First-principles data

crystal & space group & case & method & remark & result \\
\hline
Mg4Au2Sn & R-3m & neutral Sn vacancy, 28-atom cell & r²SCAN+SOC & - & density of states N(E) averaged over approximately E$_F$ ± 0.4 eV 0.337 states/eV per atom \\
Fe3Ga & - & (10-10) film, about 13 Å thick, with Co for the outermost Fe & BEEF-vdW & - & magnetization M 1.57 Bohr magnetons per atom \\
SnNi$_2$Zr & P6$_3$/mmc & (10-10) facet, 7.3 Å thick film & DFT-HSE06 & - & density of states N(E) averaged over approximately E$_F$ ± 0.2 eV 0.340 states/eV per atom \\
Li$_2$O & P4$_2$/mnm & (001) facet, 13.8 Å thick film & rigid-ion Morse (force field) & - & surface energy σ 1.04 J/m^2 \\
RhBaGe$_3$ & I4mm & (100) facet, 6.8 Å thick film & DFT-r2SCAN & - & density of states N(E) averaged over approximately E$_F$ ± 0.2 eV 0.487 states/eV per atom \\
TiEuO$_3$Cl & C2/m & - & DFT-r2SCAN & - & largest single-site spin moment (m$_{max}$) 6.011 μB \\
SbAsN$_2$O$_2$ & P1 & - & DFT-PBEsol & - & K$_0$ 28 GPa \\
Fe & - & (0001) film, about 8 Å thick & PBEsol+DMFT & - & highest long-lived on-site d-electron moment in the paramagnetic (PM) phase 0.993 μB; maximum equal-time d-shell moment 2.102 μB; effective mass enhancement 2.009 \\
Rh$_3$Ge$_2$ & P-3m1 & neutral rhodium vacancy (12-fold site), 30 atoms per supercell & SG4 & doubtful & density of states N(E) averaged over approximately E$_F$ ± 0.4 eV 0.331 states/eV per atom \\
PtSrSb & P-6m2 & (11-20) facet, 11.3 Å thick film & rev-vdW-DF2 & doubtful: it includes the strain energy of another functional's geometry & surface energy σ 0.93 J/m^2 \\
Ga$_3$RhCa$_3$Ge$_2$ & P-62m & - & DFT-PBEsol & - & calculated band gap E$_g$ 0.00 eV \\
GaGeSb & R-3m & - & SevenNet-l3i5 (machine-learned potential) & - & atomic volume 27.5 Å3/atom \\
V$_8$O & P4$_2$/mnm & - & r²SCAN+D3(BJ) & - & formation energy -0.55 eV/atom \\
MgZrAl & P-62m & - & DFT-HSE06 & - & calculated band gap E$_g$ 0.00 eV \\
C15 TaCo2 & Fd-3m & La substituting for Ta, 1 in 8 & PBEsol+DMFT & - & highest long-lived on-site d-electron moment in the paramagnetic (PM) phase 0.309 μB; maximum equal-time d-shell moment 1.508 μB \\
Cu$_8$VNb$_3$ & C2/m & - & BEEF-vdW & - & atomic volume 13.9 Å3/atom \\
Bi$_3$In$_4$Au$_3$ & P3m1 & - & DFT-r2SCAN & - & atomic volume 27.0 Å3/atom \\
AuBa$_2$Sb & - & thin film exposing the (110) face, slab thickness of about 12 Å, indexed in the ordered cell, Sb atoms nearest the surface replaced with Bi & sX-LDA & - & calculated lowest direct band-gap energy E$_{dir}$ 0.660 eV \\
ZnAg$_4$ & C2/m & - & r²SCAN+SOC & - & density of states N(E) averaged over approximately E$_F$ ± 0.4 eV 0.262 states/eV per atom \\
ZrAl$_2$PbO$_6$ & P-3m1 & (11-20) facet, 5.2 Å thick film & HISS+SOC & - & IP 5.62 eV \\
IrGe$_4$ & P3$_1$21 & titanium at the iridium position, substituted fraction x = 1/6 & DFT-r2SCAN & - & unit-cell edge length a 6.256 angstrom; lattice constant c 7.948 angstrom; average distance from the dopant site to its 8 nearest neighbors 2.635 angstrom; ΔV/V (per-atom volumes) 2.067 % \\
BiIrS & Pca2$_1$ & (100) facet, 9.2 Å thick film & DFT-PBEsol & - & workfunction 4.63 eV \\
AlGa$_4$Ni & I4/mcm & zinc at the gallium position, substituted fraction x = 1/16 & r²SCAN+SOC & doubtful & energy of substitution 0.21 eV \\
TiZrHf$_4$S$_2$Se$_{10}$ & P1 & - & rev-vdW-DF2 & - & mixing energy relative to Hf$_2$TiSSe$_5$ and Hf$_2$ZrSSe$_5$ in the Cm structure 1.761 meV/atom \\
Sn$_2$CdMg$_3$O$_8$ & C2/m & neutral tin vacancy, 28 atoms per supercell & TPSS & - & net spin magnetic moment per cell 4 μB; largest single-site spin moment (m$_{max}$) 0.625 μB \\
ZnSnSeTe & Cm & neutral zinc vacancy, relative to the pure elements, supercell of 36 atoms & rVV10 & - & formation energy 1.06 eV \\
Ag$_4$Mg$_4$SrBa$_3$ & Amm2 & - & DFT-PBEsol & - & density of states N(E) averaged over approximately E$_F$ ± 0.4 eV 0.719 states/eV per atom; mixing energy relative to BaMgAg and SrMgAg in the I4/mmm structure 0.253 meV/atom \\
Al$_3$Cu$_2$Ta$_3$ & P3m1 & - & DFT-r2SCAN & - & calculated band gap E$_g$ 0.00 eV \\
NbS & P-6m2 & Fe substituting for Nb, 5.56% Fe & GFN1-xTB (tight binding) & doubtful: it relaxed to a cell whose proportions differ from the given one's by over 8% & density of states N(E) averaged over approximately E$_F$ ± 0.4 eV 1.670 states/eV per atom \\
Mo$_3$Ta$_4$ & C2/m & - & DFT-r2SCAN & - & minimum interatomic distance 2.729 angstrom \\
PbSn$_2$Ge$_2$STe$_4$ & P1 & - & PET-MAD-S 1.6 (machine-learned potential) & - & polycrystalline shear wave velocity 1.584 km/s; θ$_D$^el 166.2 K \\
RuTa$_3$Se$_8$ & Cm & arsenic at the selenium position (site 2 of 4), substituted fraction x = 1/16 & optB88-vdW & doubtful: it includes the strain energy of another functional's geometry & energy of substitution 1.56 eV \\